At the DFT-r2SCAN level, mullite-type Al2Bi2Fe2O9 shows a magnetic moment per atom of 0.0 μ_B/atom. At the DFT (LDA) level, V4CrN5 (vanadium chromium nitride) (I4/m) shows a magnetic moment per atom of 0.2 μ_B/atom.